DFT results

Within PBEsol, Nb substituting for Os (Nb<sub>Os</sub>) in double perovskite Ca<sub>2</sub>FeO<sub>6</sub>Os (space group #14) (1/4 substitution) (remark: doubtful) is found to have a unit cell dimension a of 5.339 Å, a unit-cell parameter b of 5.520 Å, a unit-cell edge length c of 9.301 Å, a ⟨d⟩ from the doped site to its 6 NNs of 1.976 Å and an atomic volume change ΔΩ/Ω<sub>0</sub> of 0.866 %.